formula  symmetry  case  functional  remark  result
silicon-I  -  V_{Si}-Ge_{Si} associate, charge 0, atom: Si with 4 Si at 2.36 to 3.02 Å, 2.1 Å from the defect  PBEsol ΔSCF on r2SCAN geometries  such values missed their lab check; the ground state's spin is unsure; one k-point can split like atoms by about 0.3 eV; the frozen core may make Si's shifts 10 to 20% too large; less sure, as charge may have moved towards the hole  Si 2p core-level shift relative to the perfect crystal 0.08 eV
model 2 of the SiO2/Si(001) interface  -  Si atom (bonded to 1 H at 1.48 Å, 1 O at 1.62 Å and 2 Si at 2.30 to 2.31 Å; bonded to the added H; 2.3 Å into the Si from the interface) at a regular Si-Si bond with added H (charge 0; spin moment 1 μB; 1.8 Å into the Si from the interface) in a stack  HSE06 ΔSCF  atoms' shifts narrowly missed their lab check; one small model of the interface; the mean of any spin-split line; atoms move off their sites; the passivant doesn't stay bonded at the defect; the named bond stays whole, and another breaks; the frozen core made Si's shifts 12% too large in test molecules  defect-induced shift in the Si 2p binding energy of the same atom -0.41 eV
HfO2/SiO2/Si(001) stack with La doping in the dielectric  -  Si atom (bonded to 4 O at 1.59 to 1.65 Å; 2.2 Å into the amorphous SiO2 from the Si/SiO2 interface at the channel's lower face) in a stack  r2SCAN ΔSCF on HSE06 geometries  atoms' shifts narrowly missed their lab check; one small model of the interface; the frozen core made Si's shifts 12% too large in test molecules; includes this model's interface dipole  core-level shift (CLS) of Si 2p from its mean binding energy at interior sites of the silicon layer 3.35 eV
SiO2 on 4H-SiC(1-100)  -  Si atom (bonded to 1 F at 1.59 Å and 3 C at 1.86 to 1.87 Å; bonded to the added F; 0.3 Å into the 4H-SiC from the interface) at a Si dangling bond (backed by three C) with added F (charge 0; 0.5 Å into the amorphous SiO2 from the interface) in a stack  r2SCAN ΔSCF on HSE06 geometries  atoms' shifts narrowly missed their lab check; one small model of the interface; the frozen core made Si's shifts 12% too large in test molecules  defect-induced shift in the Si 2p binding energy of the same atom 0.89 eV
β-silicon nitride  No. 176  point defect Ga_{Si}, charge -1, atom: Si with 4 N at 1.68 to 1.75 Å, 2.9 Å from the defect  r2SCAN ΔSCF  such values missed their lab check; the frozen core may make Si's shifts 10 to 20% too large  Si 2p core-level shift relative to the perfect crystal -0.76 eV; initial-state term of ΔE_B(Si 2p) (defective minus perfect crystal) -0.77 eV; final-state term of the Si 2p CLS (referenced to the defect-free bulk) 0.01 eV
film of SiO2 on (110) Si0.75Ge0.25 fully strained to Si  -  Si atom (bonded to 4 O at 1.60 to 1.62 Å; 3.9 Å into the amorphous SiO2 from the interface) in a stack  r2SCAN ΔSCF on HSE06 geometries  atoms' shifts narrowly missed their lab check; one small model of the interface; the frozen core made Si's shifts 12% too large in test molecules; includes this model's interface dipole  Si 2p core-level shift with respect to the mean binding energy in the Si0.75Ge0.25 interior 3.83 eV
amorphous HfO2 film on amorphous SiO2  -  Si atom (bonded to 4 O at 1.61 to 1.64 Å; 5.6 Å from the defect's centre; 5.3 Å into the amorphous SiO2 from the interface) at interstitial H (charge -1; 3.0 Å into the amorphous SiO2 from the interface) in a stack  r2SCAN ΔSCF on HSE06 geometries  atoms' shifts narrowly missed their lab check; one small model of the interface; includes a wider rearrangement of the stack; the frozen core made Si's shifts 12% too large in test molecules  ΔE_B(Si 2p) referenced to the average line position inside the a-SiO2 layer without the defect 0.02 eV
Si3N4/Si(001) interface  -  Si atom (bonded to 1 H at 1.61 Å and 3 Si at 2.33 to 2.36 Å; bonded to the added H; 7.7 Å into the Si from the interface) at interstitial H (charge +1; 8.3 Å into the Si from the interface) in a stack  HSE06 ΔSCF  atoms' shifts narrowly missed their lab check; one small model of the interface; the frozen core made Si's shifts 12% too large in test molecules  defect-induced shift in the Si 2p binding energy of the same atom 1.06 eV
Si4O5N2/Si(001) interface  -  Si atom (bonded to 3 O at 1.58 to 1.74 Å and 1 N at 1.69 Å; 1.8 Å from the defect's centre; 1.6 Å into the amorphous Si4O5N2 from the interface) at an N vacancy (charge +1; 3.0 Å into the amorphous Si4O5N2 from the interface) in a stack  PBEsol ΔSCF on HSE06 geometries  atoms' shifts narrowly missed their lab check; one small model of the interface; atoms move off their sites; the frozen core made Si's shifts 12% too large in test molecules; includes this model's interface dipole  ΔBE(Si 2p) vs. the interior mean of defect-free Si 3.92 eV; Si 2p initial-state shift with respect to the average binding energy in the interior of the silicon without the defect 2.27 eV; final-state contribution to the Si 2p core-level shift relative to the mean line inside defect-free Si 1.65 eV
Si3N4 with an overlayer of SiO2  -  Si atom (bonded to 4 N at 1.69 to 2.03 Å; 2.9 Å from the defect's centre; 5.2 Å into the amorphous Si3N4 from the interface) at an N vacancy (charge +1; 5.8 Å into the amorphous Si3N4 from the interface) in a stack  r2SCAN ΔSCF on HSE06 geometries  atoms' shifts narrowly missed their lab check; one small model of the interface; atoms move off their sites; the frozen core made Si's shifts 12% too large in test molecules  defect-induced shift in the Si 2p binding energy of the same atom 0.58 eV
alpha-quartz silica  -  point defect Sc_{Si}, charge -1, atom: Si with 4 O at 1.58 to 1.64 Å, 3.2 Å from the defect  HSE06 ΔSCF on r2SCAN geometries  such values missed their lab check; the frozen core may make Si's shifts 10 to 20% too large  Si 2p core-level shift relative to the perfect crystal -1.52 eV
amorphous SiO2 on (001) β-Ga2O3  -  Si atom (bonded to 4 O at 1.59 to 1.65 Å; 5.0 Å into the amorphous SiO2 from the interface) in a stack  HSE06 ΔSCF  atoms' shifts narrowly missed their lab check; one small model of the interface; the frozen core made Si's shifts 12% too large in test molecules  Si 2p CLS vs. mean BE inside a-SiO2 0.13 eV